First-principles data

Q: What does scalar-relativistic LDA give for an isolated neutral Co–Sn atom pair (lowest electronic state found, relative to the separate atoms) (remark: not checked against measurements)?
A: The E_int at R = 0.3 Å is 8457.5 eV, the E_int at R = 0.35 Å is 5697.2 eV, the E_int at R = 0.4 Å is 3969.0 eV, the E_int at R = 0.45 Å is 2863.3 eV, the E_int at R = 0.5 Å is 2066.1 eV and the E_int at R = 0.6 Å is 1090.4 eV.